crystal & system & functional & remark & result \\
\hline
wurtzite AlN with Y on 16.7% of the cation sites, with the dopants filling adjacent basal planes in turn & stress-free, Al40Y8N48 cell, uniform polarization reversal through the layered hexagonal structure & r²SCAN+rVV10 & not checked against measurements & activation barrier for ferroelectric switching 238.6 meV per formula unit; energy difference between the reversed and initial states at fixed dopant positions -0.1 meV per formula unit \\
polar orthorhombic (Pca21) HfO2 with Al on 12.5% of the cation sites and Ta on 12.5% of the cation sites & stress-free, one quasi-random Hf24Al4Ta4O64 cell, lowest unconstrained path found for polarization reversal in 32 formula units & HSE06 on r²SCAN+rVV10 geometries & not checked against measurements; the path passes a structure below both polar states & activation barrier for ferroelectric switching 11.5 meV per formula unit \\